Computed values

formula; space group; method; result
double perovskite Ba2MnMoO6; Fm-3m; r2SCAN+U; mean electron mass 1.80 m_e
TlPb2Ta3O10; P4/mmm; r2SCAN shifted to the HSE06 gap; "onset of direct absorption at 1 per μm 4.69 eV; calculated onset above band gap 1.61 eV; onset of direct absorption at 10 per μm 4.99 eV; direct absorption at 589 nm 0.00 per μm; efficiency of an ideal solar cell 0.5 μm thick by direct absorption 0.0 %"
BaPdAgSb₂; No. 119; r2SCAN+rVV10; "colour CIELAB (L*) 73; colour CIELAB (a*) -1; colour CIELAB (b*) -1; colour CIELAB (C*) 2"
Li₂MgSnBr₆; No. 146; r2SCAN+rVV10; "energy above hull 45 meV/atom; cohesive energy 3.15 eV/atom; density 4.04 g/cm³; formation energy with spin-orbit coupling -1.407 eV/atom"